First-principles data

| Compound | Space group | System | Method | Remark | Highest zone-center phonon [cm-1] |
|---|---|---|---|---|---|
| hexagonal MoCoSi | P-62m, #189 | - | DFT (PBEsol) | without LO-TO splitting | 432 |
| K2ZnGeCl6 | R3 | +1.5% biaxial strain in the (10-10) plane | B3LYP | without LO-TO splitting | 332 |
| TaAl | P21/m | - | PET-OMAD-S (machine-learned potential) | without LO-TO splitting | 379 |
| trigonal NaSrInF6 | P312, #149 | - | HSE06 hybrid DFT | doubtful: two programs disagree under PBEsol; without LO-TO splitting | 497 |
| tetragonal MgHf2Ti | P4/mmm, #123 | - | r2SCAN meta-GGA | without LO-TO splitting | 241 |
| orthorhombic Ta2NbAsP2 | Amm2, #38 | -3% uniaxial strain along [001] | MACE-MPA-0 (machine-learned potential) | without LO-TO splitting | 306 |
| trigonal CsLiNiF6 | P312, #149 | on the lattice of CsLiPdF6 | DFT (PBEsol) | without LO-TO splitting | 627 |
| tetragonal BaCaMg | I4mm, #107 | -1% biaxial strain in the (110) plane | DFT (PBEsol) | without LO-TO splitting | 189 |